First-principles data

When the reaction O-[C4H12NSi]* + Hf(MeCp)2Me2 → O-Hf(MeCp)2Me* + [C4H12NSi]Me (Hf(MeCp)2Me2 = dimethylbis(methylcyclopentadienyl)hafnium) at a full inhibitor layer of bis(dimethylamino)dimethylsilane (bound by SiMe2(NMe2)2 + H* → SiC4H12N* + C2H7N; 2.1 per nm²) on non-crystalline SiO2 with 4.1 surface OH groups per square nanometer (1.45 nm² supercell) is calculated with rev-vdW-DF2//r2SCAN+rVV10 (remark: not checked against measurements; a higher saddle may lie on the way; from a constrained structure, not a true saddle; one patch of a glass that a learned potential made; the slab has a lower form), the ΔETS (vs. separated reactants) is 1.88 eV and the activation energy from the adsorbed state is 2.70 eV.

When the reaction Ru(tmm)(CO)3 → C7H5O3Ru* + H* (by C-H scission; Ru(tmm)(CO)3 = tricarbonyl(trimethylenemethane)ruthenium) at a full inhibitor layer of iodoethane (bound by EtI → C2H4* + I* + ½ H2; 2.5 per nm²) on bare Ru(0001) (1.57 nm² cell) is calculated with r2SCAN+rVV10 (remark: not checked against measurements; an unconfirmed saddle), the ΔETS (vs. separated reactants) is 0.64 eV, the activation energy from the adsorbed state is 1.33 eV and the inhibitor-induced shift in transition-state energy (inhibited minus uninhibited surface, each at its best site) is 4.27 eV.

We ran ωB97M-V//r2SCAN+rVV10 on the reaction N-H* + Hf(NMe2)4 → N-Hf(NMe2)3* + HNMe2 (Hf(NMe2)4 = tetrakis(dimethylamido)hafnium) at a full inhibitor layer of acetylacetone (enol) (bound by Hacac + NH2* → C5H7O2* + NH3; 3.4 per nm²), less one molecule per cell, on amorphous Si3N4 with 4.3×10¹⁴ cm⁻² NH2 and 4.3×10¹⁴ cm⁻² NH (1.16 nm² supercell) (remark: not checked against measurements; its edge-sharing tetrahedra may be unusually reactive; one patch of a glass that a learned potential made; the slab has a lower form) and found that its ΔETS (vs. separated reactants) is 1.04 eV, its activation energy from the adsorbed state is 2.15 eV, its inhibitor-induced shift in transition-state energy (inhibited minus uninhibited surface, each at its best site) is 2.03 eV, its energy change of reaction from isolated reactants to adsorbed products is 0.42 eV and its reaction energy from the separated reactants to the separated products is 0.37 eV.